Computed values

| crystal | space group | method | magnetic moment [μB per atom] |
|---|---|---|---|
| tetragonal Co2Mo2Zr3Si2 | P4/nmm, #129 | DFT (r2SCAN) | 0.0 |